Task: estimate the DFT-r2SCAN result for V2Ni7 [C2/m] (on the lattice of Ta2Ni7).
Answer: density of states within about 0.2 eV of the Fermi level 1.045 states/eV per atom

Task: estimate the DFT-PBEsol result for TiAu6Ag [C2/m].
Answer: density of states within about 0.2 eV of the Fermi level 0.507 states/eV per atom

Q: What does DFT-r2SCAN give for Sr4AuZn3 [Pmm2]?
A: The density of states within about 0.2 eV of the Fermi level is 0.744 states/eV per atom, the shear modulus (Hill average) is 11.57 GPa, the Young's modulus (Hill average) is 30.69 GPa, the Poisson's ratio (Hill average) is 0.326, the longitudinal speed of sound in a polycrystal is 2.990 km/s and the transverse speed of sound in a polycrystal is 1.520 km/s.

Task: estimate the DFT-HSE06 result for Nb2TaSiGe5 [C2] (-1.2% biaxial strain in the (001) plane) (remark: doubtful).
Answer: density of states within about 0.2 eV of the Fermi level 0.308 states/eV per atom

Task: estimate the DFT-r2SCAN result for TaNbWMo [F-43m] (+2.25% uniaxial strain along [001]).
Answer: density of states within about 0.2 eV of the Fermi level 0.642 states/eV per atom, mean Fermi velocity 7.391 10⁵ m/s, energy relative to the unstrained cell 6.277 meV/atom and uniaxial stress, positive in tension 5.601 GPa

Task: estimate the PBEsol+SOC result for Os3Ge [Pm-3m].
Answer: density of states within about 0.2 eV of the Fermi level 1.543 states/eV per atom, largest spin moment on one atom 0.143 μB and largest orbital moment on one atom, in size 0.047 μB

Q: What does WC give for Zr5Rh4Co [P4/mmm]?
A: The density of states within about 0.2 eV of the Fermi level is 0.955 states/eV per atom.

Task: estimate the optB88-vdW result for PtCu3Al4 [P4/mmm].
Answer: density of states within about 0.2 eV of the Fermi level 0.233 states/eV per atom

Q: What does DFT (LDA) give for Ru2FeAl [Fm-3m] (remark: not the ground state)?
A: The density of states within about 0.2 eV of the Fermi level is 0.776 states/eV per atom, the mean Fermi velocity is 3.048 10⁵ m/s, the spin polarisation near the Fermi level is 41.07 %, the shear modulus (Hill average) is 128.9 GPa, the Young's modulus (Hill average) is 331.0 GPa and the elastic constant C11 is 376.6 GPa.

Task: estimate the DFT-r2SCAN result for V3Cu [Cmmm].
Answer: density of states within about 0.2 eV of the Fermi level 0.875 states/eV per atom, mean Fermi velocity 3.367 10⁵ m/s, shear modulus (Hill average) 60.40 GPa, Young's modulus (Hill average) 163.4 GPa, Poisson's ratio (Hill average) 0.353 and longitudinal speed of sound in a polycrystal 6.140 km/s

Q: What does DFT-PBEsol give for Fe5RhCu2 [I4/mmm]?
A: The density of states within about 0.2 eV of the Fermi level is 0.919 states/eV per atom and the largest spin moment on one atom is 2.588 μB.

Q: What does BEEF-vdW give for SrAuGe2 [Cmcm] (-1% biaxial strain in the (001) plane)?
A: The density of states within about 0.2 eV of the Fermi level is 0.392 states/eV per atom.

Q: What does DFT-r2SCAN give for Sc4As3 [R-3m] (at 4 GPa)?
A: The density of states within about 0.2 eV of the Fermi level is 0.438 states/eV per atom.

Task: estimate the DFT-r2SCAN result for Cu6GaSb [Pmm2] (+4.5% shear strain between [001] and [100]).
Answer: density of states within about 0.2 eV of the Fermi level 0.259 states/eV per atom, energy relative to the unstrained cell 4.173 meV/atom and shear stress 2.330 GPa

Q: What does DFT-r2SCAN give for Hf6MnAs2 [P-62m]?
A: The density of states within about 0.2 eV of the Fermi level is 0.638 states/eV per atom, the spin polarisation near the Fermi level is -5.31 % and the largest spin moment on one atom is 2.316 μB.

Task: estimate the vdW-DF2 result for Pt3Ni2 [P-1] (no spin).
Answer: density of states within about 0.2 eV of the Fermi level 2.124 states/eV per atom

Task: estimate the BEEF-vdW result for SrLaSn4 [P2/m] (remark: doubtful: it relaxed to a cell whose proportions differ from the given one's by over 8%).
Answer: density of states within about 0.2 eV of the Fermi level 0.563 states/eV per atom

Q: What does DFT-r2SCAN give for In2GaSbN4 [Amm2] (on the lattice of In2GaAlN4)?
A: The density of states within about 0.2 eV of the Fermi level is 0.244 states/eV per atom.

Task: estimate the LAK result for Sr2Zn3Al5 [P-4m2] (-1.5% biaxial strain in the (110) plane) (remark: doubtful).
Answer: density of states within about 0.2 eV of the Fermi level 0.312 states/eV per atom

Q: What does DFT-r2SCAN give for Cd2AuZn3 [R-3m]?
A: The density of states within about 0.2 eV of the Fermi level is 0.246 states/eV per atom.

Task: estimate the LAK result for Pd3Cu3Au2 [Cmmm].
Answer: density of states within about 0.2 eV of the Fermi level 0.363 states/eV per atom

Q: What does LDA+SOC give for Fe2CoNi [I4/mmm]?
A: The density of states within about 0.2 eV of the Fermi level is 1.523 states/eV per atom, the largest spin moment on one atom is 2.142 μB and the largest orbital moment on one atom, in size is 0.049 μB.

Q: What does r2SCAN+rVV10 give for VNb2TaSi4 [Pmmm] (at 12 GPa)?
A: The density of states within about 0.2 eV of the Fermi level is 0.518 states/eV per atom.

Task: estimate the DFT-r2SCAN result for Ta2NiAs [P2_1/m] (+1% biaxial strain in the (100) plane).
Answer: density of states within about 0.2 eV of the Fermi level 0.492 states/eV per atom, energy relative to the unstrained cell 2.886 meV/atom and mean in-plane stress, positive in tension 3.089 GPa